| compound | system | functional | remark | O IAO charge (ground state) [e] |
|---|---|---|---|---|
| a-HfO<sub>2</sub>/a-InGa<sub>3</sub>Zn<sub>2</sub>O<sub>8</sub> stack | O atom (bonded to 3 Hf at 2.02 to 2.29 Å; 2.1 Å from the defect's centre; 5.6 Å into the amorphous HfO2 from the interface) at an O vacancy (charge +2; 5.8 Å into the amorphous HfO2 from the interface) in a stack | HSE06 | one small model of the interface | -0.79 |
| film of HfO<sub>2</sub> on SiO<sub>2</sub>-covered Si(110) | O atom (bonded to 2 Si at 1.62 to 1.64 Å with an angle of 140°; 3.3 Å from the defect's centre; 0.6 Å into the amorphous SiO2 from the Si/SiO2 interface at the channel's lower face) at a Si dangling bond (backed by three Si, a centre of the Pb family) (charge +1; 1.2 Å into the Si from the Si/SiO2 interface at the channel's lower face) in a stack | HSE06 | one small model of the interface | -0.89 |
| (001)-oriented monoclinic HfO<sub>2</sub> on amorphous SiO<sub>2</sub> | O atom (bonded to 1 Si at 1.66 Å and 1 Hf at 1.98 Å with an angle of 104°; 2.1 Å from the defect's centre; 0.7 Å into the amorphous SiO2 from the interface) at interstitial H (charge -1; 2.3 Å into the amorphous SiO2 from the interface) in a stack | HSE06 | one small model of the interface; includes a wider rearrangement of the stack; atoms move off their sites | -0.85 |
| amorphous SiO2 on amorphous InGaZnO4 | O atom (bonded to 1 H at 0.98 Å, 1 Ga at 1.85 Å and 1 In at 2.29 Å; bonded to the added H; 2.0 Å into the amorphous InGaZnO4 from the interface) at an O vacancy with added H (charge +3; 1.2 Å into the amorphous InGaZnO4 from the interface) in a stack | HSE06 | one small model of the interface; includes a wider rearrangement of the stack; atoms move off their sites; the passivant doesn't stay bonded at the defect | -0.78 |
| a-Al<sub>2</sub>O<sub>3</sub>/a-In<sub>3</sub>GaZn<sub>2</sub>O<sub>8</sub> stack | O atom (bonded to 3 Al at 1.77 to 1.97 Å; 2.8 Å from the defect's centre; 2.6 Å into the amorphous Al2O3 from the interface) at an O vacancy (charge 0; 4.2 Å into the amorphous Al2O3 from the interface) in a stack | HSE06 | one small model of the interface | -0.90 |
| nitrided SiO<sub>2</sub>/Si(001) | O atom (bonded to 2 Si at 1.60 to 1.68 Å with an angle of 154°; 2.5 Å from the defect's centre; 0.3 Å into the amorphous SiO2 from the interface) at a regular Si-Si bond with added F (charge -1; 1.2 Å into the Si from the interface) in a stack | HSE06 | one small model of the interface; atoms move off their sites | -0.90 |
| a-Al<sub>2</sub>O<sub>3</sub>/a-InGaZnO<sub>4</sub> stack | O atom (bonded to 1 H at 0.98 Å, 1 Al at 1.94 Å and 1 Ga at 1.94 Å; bonded to the added H; 0.9 Å into the amorphous InGaZnO4 from the interface) at a Ga vacancy with added 2 H (charge -1; 2.0 Å into the amorphous InGaZnO4 from the interface) in a stack | HSE06 | one small model of the interface; includes a wider rearrangement of the stack; a lower structure may be missing | -0.78 |
| Al<sub>2</sub>O<sub>3</sub>/In<sub>0.5</sub>Ga<sub>0.5</sub>As(001) with the substrate ending in a cation plane | O atom (bonded to 3 Al at 1.75 to 1.87 Å; 1.4 Å into the amorphous Al2O3 from the interface) in a stack | HSE06 | one small model of the interface; the alloy is an ordered stand-in | -0.91 |